DFT results

BaSi$_{2}$O$_{5}$(100) [Pnma] with an Al$_{2}$O$_{3}$(01$\bar{1}$2) [R$\bar{3}$c] overlayer was studied in r2SCAN+rVV10, where its interfacial work of separation equals 0.771 J/m², its smallest cross-interface atomic separation equals 1.88 angstrom and its interfacial dipole equals 3.30 eV. YSi$_{2}$(103) [I4$_{1}$/amd] with a PtSi(101) [Pnma] overlayer was studied in r2SCAN+rVV10, where its interfacial work of separation equals 2.26 J/m², its smallest cross-interface atomic separation equals 2.27 angstrom and its ΔΦ (PtSi relative to YSi$_{2}$) equals 0.714 eV.